DFT results

Formula & Space group & System & Functional & Remark & Result \\
\hline
Ni6AlSi & P4/mmm & - & WC & - & largest spin moment on one atom 0.142 μB \\
FeB-type YNi(010) surface & - & 4.1 Å thick film & GGA-PBE & doubtful & work function 2.52 eV \\